{"compound": "Mn3Co3In2", "space_group": "P-4m2", "method": "PET-OMat-S (machine-learned potential)", "elastic stiffness c44 [GPa]": 74.67}
{"compound": "Sc5InN6", "space_group": "P4/mmm", "method": "PET-MAD-S 1.6 (machine-learned potential)", "elastic stiffness c44 [GPa]": 154.9, "Voigt-Reuss-Hill Poisson ratio ν_VRH": 0.195, "longitudinal sound speed in the polycrystalline material [km/s]": 8.784, "transverse elastic wave velocity in the polycrystal [km/s]": 5.408, "Θ_D (elastic) [K]": 787.1}
{"compound": "TiN", "lab value": "C44 = 163 GPa (cubic)", "method": "DFT (PBEsol)", "elastic stiffness c44 [GPa]": 167.2}
{"compound": "InGaAs2", "space_group": "P3m1", "method": "DFT (PBE)", "remark": "doubtful", "elastic stiffness c44 [GPa]": 25.02, "Voigt-Reuss-Hill Poisson ratio ν_VRH": 0.272, "Vickers hardness H_V from an empirical formula [GPa]": 4.277, "longitudinal sound speed in the polycrystalline material [km/s]": 4.171, "transverse elastic wave velocity in the polycrystal [km/s]": 2.334, "Θ_D (elastic) [K]": 258.8}
{"compound": "MgCu2Se2", "space_group": "P-4m2", "method": "PET-MAD-S 1.6 (machine-learned potential)", "elastic stiffness c44 [GPa]": 32.63, "Voigt-Reuss-Hill Poisson ratio ν_VRH": 0.322, "longitudinal sound speed in the polycrystalline material [km/s]": 4.359, "transverse elastic wave velocity in the polycrystal [km/s]": 2.235, "Θ_D (elastic) [K]": 276.6}
{"compound": "WZrS4", "space_group": "P-6m2", "method": "PBE+D3(BJ)", "elastic stiffness c44 [GPa]": 9.27}
{"compound": "Ti", "space_group": "Fm-3m", "method": "r2SCAN meta-GGA", "elastic stiffness c44 [GPa]": 66.85}
{"compound": "Cr", "space_group": "Im-3m", "lab value": "C44 = 100.8 GPa (bcc, single crystal, 298 K), Poisson's ratio = 0.21 (293 K), longitudinal speed of sound = 6608 m/s (293 K), transverse speed of sound = 4005 m/s (293 K), Debye temperature = 630 K (bcc)", "method": "r2SCAN meta-GGA", "remark": "doubtful", "elastic stiffness c44 [GPa]": 108.4, "Voigt-Reuss-Hill Poisson ratio ν_VRH": 0.287, "longitudinal sound speed in the polycrystalline material [km/s]": 7.860, "transverse elastic wave velocity in the polycrystal [km/s]": 4.297, "Θ_D (elastic) [K]": 637.6}
{"compound": "Ce3InO", "space_group": "Pm-3m", "method": "DFT (PBEsol)", "elastic stiffness c44 [GPa]": 44.24, "largest atomic spin magnetic moment [μB]": 0.449, "Voigt-Reuss-Hill Poisson ratio ν_VRH": 0.243, "longitudinal sound speed in the polycrystalline material [km/s]": 4.291, "transverse elastic wave velocity in the polycrystal [km/s]": 2.501, "Θ_D (elastic) [K]": 293.5}
{"compound": "As3InS3Se3", "space_group": "R3m", "method": "PET-OMAD-S+D3(BJ) (machine-learned potential)", "elastic stiffness c44 [GPa]": 26.93, "Voigt-Reuss-Hill Poisson ratio ν_VRH": 0.278}
{"compound": "MgZn2SeTe2", "space_group": "P3m1", "method": "PET-MAD-S 1.6 (machine-learned potential)", "elastic stiffness c44 [GPa]": 18.68, "Voigt-Reuss-Hill Poisson ratio ν_VRH": 0.292, "longitudinal sound speed in the polycrystalline material [km/s]": 3.886, "transverse elastic wave velocity in the polycrystal [km/s]": 2.105, "Θ_D (elastic) [K]": 230.2}
{"compound": "CuNiSeTe", "space_group": "R3m", "method": "PET-OMat-S (machine-learned potential)", "elastic stiffness c44 [GPa]": 38.56, "Voigt-Reuss-Hill Poisson ratio ν_VRH": 0.348, "longitudinal sound speed in the polycrystalline material [km/s]": 4.019, "transverse elastic wave velocity in the polycrystal [km/s]": 1.942, "Θ_D (elastic) [K]": 248.6}
{"compound": "Zn2SeTe", "space_group": "R3m", "method": "PET-MAD-S 1.6+D3(BJ) (machine-learned potential)", "elastic stiffness c44 [GPa]": 23.63, "Voigt-Reuss-Hill Poisson ratio ν_VRH": 0.294, "longitudinal sound speed in the polycrystalline material [km/s]": 4.033, "transverse elastic wave velocity in the polycrystal [km/s]": 2.178, "Θ_D (elastic) [K]": 247.2}
{"compound": "AuCuIn4", "space_group": "I422", "method": "MACE-MPA-0 (machine-learned potential)", "elastic stiffness c44 [GPa]": 9.11}
{"compound": "In2CS", "space_group": "P3m1", "method": "PET-OMat-S (machine-learned potential)", "elastic stiffness c44 [GPa]": 23.07, "Voigt-Reuss-Hill Poisson ratio ν_VRH": 0.273, "longitudinal sound speed in the polycrystalline material [km/s]": 4.488, "transverse elastic wave velocity in the polycrystal [km/s]": 2.507, "Θ_D (elastic) [K]": 299.1}
{"compound": "CdZn5Se6", "space_group": "P3m1", "method": "Stillinger-Weber (force field)", "elastic stiffness c44 [GPa]": 24.31}